Simulation summary

diamond cubic Si (Fd-3m), interstitial C, charge -1, spin 1/2, about Cs symmetry, nucleus: Si with 4 Si at 2.33 to 2.36 Å, 5.49 Å from the atom with the most spin, mean of 2 alike by DD-PBE0 on HSE06 geometries (remark: the isotropic part lacks core polarization) => isotropic ²⁹Si hyperfine coupling a -21.6 MHz, axial ²⁹Si hyperfine coupling b (A∥ = a + 2b) -0.72 MHz
4H-carborundum (P63mc), complex of a C monovacancy and Ti at the Si position (V_C–Ti_Si), 4H polytype, charge -1, spin 1/2, on the hexagonal site of C and the quasi-cubic site of Si, about Cs symmetry, nucleus: Si with 3 C at 1.90 to 1.91 Å and 1 Ti at 2.63 Å, 2.63 Å from the atom with the most spin by r2SCAN on HSE06 geometries (remark: the isotropic part lacks core polarization) => isotropic ²⁹Si hyperfine coupling a 35.2 MHz, axial ²⁹Si hyperfine coupling b (A∥ = a + 2b) 1.79 MHz